DFT results

With PET-OMat-S+D3(BJ) (machine-learned potential), we obtain for the cadmium zinc chloride Cd2ZnCl6 in C2/m (remark: without LO-TO splitting) an ω_max(Γ) of 243 cm⁻¹.
Calculations on the Rb-Li-La compound RbLi4La in P6/mmm with PET-OMat-S (machine-learned potential) (remark: without LO-TO splitting) yield an ω_max(Γ) of 286 cm⁻¹.
Calculations on ordered InTe0.5Se0.5 in R3m with MACE-MPA-0+D3(BJ) (machine-learned potential) (remark: without LO-TO splitting) yield an ω_max(Γ) of 201 cm⁻¹.
With PET-OMat-S (machine-learned potential), we obtain for InGa2PAs2 in I-4m2 (remark: without LO-TO splitting) an ω_max(Γ) of 321 cm⁻¹.
Calculations on Na2Bi2S3Te in Cm with PET-MAD-S 1.6 (machine-learned potential) (remark: without LO-TO splitting) yield an ω_max(Γ) of 234 cm⁻¹.
Calculations on MoSi2C3 in Imm2 with PET-OMat-S (machine-learned potential) (remark: without LO-TO splitting) yield an ω_max(Γ) of 744 cm⁻¹.
Calculations on SiV2MoO10 in P-4 with PBE+D3(BJ) (remark: without LO-TO splitting) yield an ω_max(Γ) of 1010 cm⁻¹.
With rigid-ion Morse (force field), we obtain for the zinc titanium oxide ZnTiO3 in Pna2_1 (remark: doubtful; without LO-TO splitting) an ω_max(Γ) of 815 cm⁻¹.
With SevenNet-0 (machine-learned potential), we obtain for TiMoGe2Si2 in F222 (remark: without LO-TO splitting) an ω_max(Γ) of 319 cm⁻¹.
With SevenNet-l3i5 (machine-learned potential), we obtain for Ga2Ge2O7 in C2/c (remark: without LO-TO splitting) an ω_max(Γ) of 867 cm⁻¹.
Calculations on ordered WGe0.5Si1.5 in Amm2 with PET-OMat-S (machine-learned potential) (remark: without LO-TO splitting) yield an ω_max(Γ) of 402 cm⁻¹.
In the lab, YNbO4 (M fergusonite (monoclinic), C2/c) shows a highest zone-centre phonon of 832 cm⁻¹ (Raman-active modes only, Raman spectroscopy). Calculations on the yttrium niobium oxide YNbO4 in P2_1 with PBE (remark: without LO-TO splitting) yield an ω_max(Γ) of 734 cm⁻¹.
With PBEsol, we obtain for the molybdenum boride MoB2 in P6_3/mmc (remark: without LO-TO splitting) an ω_max(Γ) of 770 cm⁻¹.
Calculations on ordered Ga0.8Al0.2As in I-4 with PBEsol (remark: without LO-TO splitting) yield an ω_max(Γ) of 345 cm⁻¹.
Calculations on Cd2Zn3Se2Te3 in R3m with Stillinger-Weber (force field) (remark: without LO-TO splitting) yield an ω_max(Γ) of 300 cm⁻¹.
With EAM (force field), we obtain for the Fe-Pt-Ni compound FePtNi2 in Pmmm (remark: without LO-TO splitting) an ω_max(Γ) of 295 cm⁻¹.
Calculations on ordered Hf0.5Zr0.5N in P-6m2 with PBEsol (remark: without LO-TO splitting) yield an ω_max(Γ) of 657 cm⁻¹.
Calculations on ordered W0.5Mo0.5N in P3m1 with PET-OMAD-S (machine-learned potential) (remark: without LO-TO splitting) yield an ω_max(Γ) of 737 cm⁻¹.
With PBEsol, we obtain for the Ag-In compound Ag2In3 in P-3m1 (remark: without LO-TO splitting) an ω_max(Γ) of 138 cm⁻¹.
Calculations on Al2NP in P3m1 with PET-OMat-S (machine-learned potential) (remark: without LO-TO splitting) yield an ω_max(Γ) of 626 cm⁻¹.
With PBE, we obtain for ordered Zr0.5Ti0.5Si in Pmn2_1 (remark: without LO-TO splitting) an ω_max(Γ) of 418 cm⁻¹.
With MACE-MPA-0 (machine-learned potential), we obtain for InAlBAs3 in P3m1 (remark: without LO-TO splitting) an ω_max(Γ) of 446 cm⁻¹.
With MACE-MPA-0 (machine-learned potential), we obtain for CrMo3C2N2 in P-3m1 (remark: without LO-TO splitting) an ω_max(Γ) of 611 cm⁻¹.
With PBE, we obtain for B4N2PAs in P3m1 (remark: without LO-TO splitting) an ω_max(Γ) of 962 cm⁻¹.